Calculated properties

CCHCHCC adsorbed on Mo(110) was studied in rev-vdW-DF2, where its shortest C–Mo bond length between adsorbate and surface equals 2.01 Å, its longest C-C bond length in the adsorbate equals 1.43 Å and its maximum C–H bond distance in the adsorbate equals 1.10 Å.